Computed values

Compound; Space group; Functional; Result
Zr2AuAl2; C2/m; r2SCAN; "shear elastic modulus 62.6 GPa; Young modulus 161 GPa; Poisson's ratio 0.29; calculated density 7.51 g cm⁻³; K 126 GPa; elastic anisotropy index Aᵁ 0.39"
tin tantalum telluride SnTa2Te4; P2_1/c; r2SCAN+rVV10; "ratio of bulk to shear moduli (K/G) 1.65; longitudinal sound velocity vL 2.87 km/s; transverse wave speed cT 1.66 km/s; Debye sound velocity vD 1.85 km/s; TD 181 K; glass limit of κ_lat 0.37 W/mK"
intermetallic Zr2CoZn; P4/mmm; r2SCAN; ΔHf -0.30 eV atom⁻¹
Ag3NbBr2Cl6; C2/m; r2SCAN+rVV10; "number of 4d electrons per silver atom in filled states 9.9; centroid of the occupied Ag 4d PDOS (E_VBM = 0) -2.36 eV; number of 4d electrons per niobium atom in filled states 3.5; number of 4p electrons per bromine atom in filled states 5.5; centroid of the occupied Br 4p PDOS (E_VBM = 0) -2.21 eV; number of 3p electrons per chlorine atom in filled states 5.3"